Computed values

formula, case, functional, remark, stable charge across the gap of amorphous InGaZnO4 [e]
a regular Si atom (as a self-trapping site) near the interface of amorphous SiO2 on amorphous InGaZnO4 (model 2), "6.1 Å into the amorphous SiO2 from interface 2, at a site bonded to 4 O", TASK, one site in one model; shallow levels aren't counted, 0.00
In on Hf's site near the interface of amorphous HfO2 on amorphous InGaZnO4, "5.7 Å into the amorphous HfO2 from interface 1, at a site bonded to 7 O", r²SCAN, one site in one model; shallow levels aren't counted, -1
near-interfacial Na_i defect in an a-Al₂O₃/a-InGaZnO₄ stack, "1.6 Å into the amorphous InGaZnO4 from interface 1, bonded to 4 O at charge +1", TASK, one site in one model; shallow levels aren't counted, 1